Calculated properties

GaO in Imm2 by r2SCAN => second-order elastic constant C$_{11}$ 214 GPa, second-order elastic constant C$_{12}$ 24.4 GPa, second-order elastic constant C$_{13}$ 67.1 GPa, second-order elastic constant C$_{22}$ 113 GPa, second-order elastic constant C$_{23}$ 44.4 GPa, second-order elastic constant C$_{33}$ 118 GPa
cubic O$_{2}$Sn in Pa$\bar{3}$, absolute temperature 600 K by r2SCAN => median heat-carrier MFP 20 nm, median velocity of the phonons responsible for heat conduction 3.4 km/s, τ$_{median}$ of heat-conducting phonons 5.4 ps
NiO$_{8}$P$_{2}$V in P2$_{1}$/m, absolute temperature 300 K by r2SCAN+U => lattice contribution to the thermal conductivity parallel to a 12 W m-1 K-1, lattice thermal conductivity along [010] 9.2 W m-1 K-1, κ$_{L}$,c 9.7 W m-1 K-1
γ′-GaSe, n-type conduction by r2SCAN + SOC => peak τ-scaled power factor σS²/τ at 300 K 15 ×10¹⁰ W/(m K² s), peak τ-scaled power factor σS²/τ at 600 K 42 ×10¹⁰ W/(m K² s), peak τ-scaled power factor σS²/τ at 900 K 74 ×10¹⁰ W/(m K² s)
ordered In$_{0.25}$Ga$_{0.75}$Se in P6$_{3}$mc by r2SCAN+rVV10 and r2SCAN => highest thickness-shear piezoelectric coupling K² 0.0 %, maximum e$_{31}$,f 0.03 C/m², maximum piezoelectric energy-harvesting figure of merit (FOM) 0.02 GPa
As$_{2}$O$_{3}$ in P2$_{1}$ by r2SCAN+rVV10 => isochoric specific heat capacity (298 K) 0.477 J/g·K
ThHg2 in P63/mmc by PBEsol + SOC => T$_{c}$ (μ* = 0.10) 0.00 K, T$_{c}$ (μ* = 0.16) 0.00 K
half-Heusler TbNiSb in F-43m by r2SCAN + SOC (remark: The undoped crystal's own electrons and holes change the coefficient by 10 μV/K or more up to 10¹⁹ per cm³ at 600 K and up to 10²⁰ at 900 K, and the second set's often at heavier doping and lower temperature too. Those values hang on the gap, and on giving electrons and holes the same relaxation time. In the DFT code and without spin-orbit coupling, HSE06 gives these bands a gap of 0.47 eV) => thermopower S (undoped, T = 300 K) 143 uV/K, thermopower S (undoped, T = 600 K) 58 uV/K, thermopower S (undoped, T = 900 K) 22 uV/K
BiPO4 in P21/m, holes by HSE06 + SOC => peak τ-scaled power factor σS²/τ at 300 K 9.9 ×10¹⁰ W/(m K² s), peak τ-scaled power factor σS²/τ at 600 K 35 ×10¹⁰ W/(m K² s), peak τ-scaled power factor σS²/τ at 900 K 64 ×10¹⁰ W/(m K² s)
BaBrMnO$_{2}$ in Cmcm, absolute temperature 300 K by r2SCAN+U => phonon frequency at 50% of cumulative κ$_{lat}$ (grain size 100 nm) 93 cm^-1, phonon frequency at 90% of cumulative κ$_{lat}$ (grain size 100 nm) 334 cm^-1
GaO$_{3}$Sc in R$\bar{3}$ by r2SCAN => optical dielectric constant 4.26, lattice contribution to the static dielectric constant 12.9, refractive index (RI) 2.06, birefringence magnitude 0.061, electronic zero-frequency reflectivity R(0) 0.121, high-frequency polarizability α$_{∞}$ 6.61 Å³ per formula unit
Bi$_{3}$InTe$_{6}$ in R3m by r2SCAN+rVV10 (remark: without LO-TO splitting) => ω$_{max}$(Γ) 154 cm^-1
Au$_{2}$CaO$_{16}$S$_{4}$ in C2/m by r2SCAN => optical dielectric constant 3.13, lattice contribution to the static dielectric constant 3.25, refractive index (RI) 1.77, birefringence magnitude 0.445, electronic zero-frequency reflectivity R(0) 0.077, high-frequency polarizability α$_{∞}$ 32.7 Å³ per formula unit
ZnMo2O4 in Fd-3m, at 600 K by r2SCAN+U => cutoff frequency for 50% of the phonon heat transport 73 cm^-1, cutoff frequency for 90% of the phonon heat transport 166 cm^-1
SnSr$_{5}$Te$_{6}$ in C2/m, absolute temperature 300 K by r2SCAN+rVV10 => κ$_{ph}$ 3.2 W m-1 K-1, κ$_{L}$ (isotopically pure) 3.2 W m-1 K-1, lattice thermal conductivity at a crystallite size of 100 nm 2.4 W m-1 K-1, lattice thermal diffusivity α$_{L}$ 2.8 mm²/s, ρc_v 1.12 MJ/(m³ K), specific-heat-weighted anharmonic phonon linewidth in percent of frequency 1.9
CuAs2O4 in P42/mbc by r2SCAN => average on-site force constant of Cu 238 N/m, average on-site force constant of As 356 N/m, average on-site force constant of O 218 N/m
Al$_{2}$S$_{4}$Sr in Fddd, absolute temperature 300 K by r2SCAN => grain-interior phonon thermal conductivity parallel to a at 100 nm grain size 2.6 W m-1 K-1, b-axis lattice thermal conductivity of a single 100 nm grain 2.3 W m-1 K-1, c-axis κ$_{ph}$ within one 100 nm crystallite 1.1 W m-1 K-1
BiRhSe in P213, at 600 K by r2SCAN => phonon frequency at 50% of cumulative κ$_{lat}$ (grain size 100 nm) 57 cm^-1, phonon frequency at 90% of cumulative κ$_{lat}$ (grain size 100 nm) 140 cm^-1
CoP$_{3}$Si$_{3}$ in P2$_{1}$, absolute temperature 600 K by r2SCAN => cutoff frequency for 50% of the phonon heat transport 97 cm^-1, cutoff frequency for 90% of the phonon heat transport 173 cm^-1
S$_{3}$SbY in P2$_{1}$/m by r2SCAN + SOC (remark: The undoped crystal's own electrons and holes change the coefficient by 10 μV/K or more up to 10¹⁸ per cm³ at 900 K, and the second set's often at heavier doping and lower temperature too. Those values hang on the gap, and on giving electrons and holes the same relaxation time. r2SCAN usually makes a gap too narrow. HSE06 gives these bands a gap of 1.36 eV) => intrinsic Seebeck coefficient at 600 K with DOS scattering 302 uV/K, intrinsic Seebeck coefficient at 900 K with DOS scattering 26 uV/K
As$_{2}$Sn$_{2}$Te$_{5}$ in P$\bar{3}$m1 by r2SCAN+rVV10 (remark: has imaginary modes; without LO-TO splitting) => ω$_{max}$(Γ) 177 cm^-1
B$_{4}$La$_{5}$N$_{9}$ in Pbcm, absolute temperature 600 K by r2SCAN => lattice contribution to the thermal conductivity parallel to a 1.1 W m-1 K-1, lattice thermal conductivity along [010] 1.2 W m-1 K-1, κ$_{L}$,c 1.3 W m-1 K-1
LuSn$_{2}$Zn in P4/nmm by r2SCAN => Δ$_{SC}$ 0.21 meV, spread in the pairing gap Δ 44 %, London penetration depth λ$_{L}$ 46 nm, coherence length 510 nm, Sommerfeld constant γ including the electron-phonon factor (1 + λ) 5.7 mJ/(K² mol of formula units), N(E$_{F}$) for both spins 0.36 per eV per atom
O$_{11}$Pr$_{2}$Te$_{4}$ in C2/c, absolute temperature 300 K by r2SCAN => third-order force as a percentage of the second-order force for classical thermal displacements 16, four-phonon percentage of the total scattering rate of heat-carrying phonons 11, coherences' conductivity κ$_{C}$ as a percentage of total lattice thermal conductivity 21
F$_{6}$IrNi in R$\bar{3}$, absolute temperature 600 K by r2SCAN+U => cutoff frequency for 50% of the phonon heat transport 61 cm^-1, cutoff frequency for 90% of the phonon heat transport 180 cm^-1
AlCoFe$_{2}$ in Immm by PBEsol => ω$_{p}$ for majority-spin electrons 4.1 eV, majority-spin density of states at the Fermi level 0.33 per eV per atom, e–ph coupling parameter λ$_{maj}$ of majority-spin electrons 0.21, spin-resolved λ$_{tr}$ for the majority channel 0.22, ω$_{p}$ for minority-spin electrons 2.4 eV, Fermi-level DOS of minority-spin electrons 0.31 per eV per atom
AsCaMg$_{2}$P in P3m1 by r2SCAN => conduction-band Fröhlich electron–phonon coupling constant 0.936, electron polaron binding energy E$_{p}$ 35 meV, electron effective mass including polaronic renormalisation 0.52 m0, hole Fröhlich coupling constant 0.856, hole-polaron binding energy E$_{b}$ 32 meV, m* (hole polaron) 0.50 m0
BiCa$_{2}$F in P2$_{1}$/c by r2SCAN+rVV10 => isochoric specific heat capacity (298 K) 0.301 J/g·K
GaO$_{6}$SbTi in P4$_{2}$nm by r2SCAN => position of the strongest Raman peak 637 cm^-1, integrated intensity of the strongest Raman line as a percentage of the total 26, scattering efficiency of the strongest Raman line 210 ×10⁻⁹ per cm per sr, Raman efficiency summed over all modes 790 ×10⁻⁹ per cm per sr, average electronic contribution to the dielectric constant 4.92
Pd$_{4}$RhZn$_{5}$ in P4/mmm by r2SCAN => Drude plasma frequency in the a direction 6.2 eV, plasma frequency ω$_{p}$ along c 5.0 eV
BaCuScS3 in Cmcm by r2SCAN => ν of the strongest IR band 188 cm^-1, integrated IR intensity (strongest peak) 1044 km/mol, sum of infrared (IR) band intensities 2947 km/mol, highest polar LO phonon frequency 348 cm^-1
Ag3In2(PO4)3 in C2/c by r2SCAN => average on-site force constant of Ag 45 N/m, average on-site force constant of In 261 N/m, average on-site force constant of P 953 N/m, average on-site force constant of O 322 N/m